First-principles data

- HfSSe (P2/m), 2D slab, 1-layer slab: optB88-vdW theoretical band gap 0.7 eV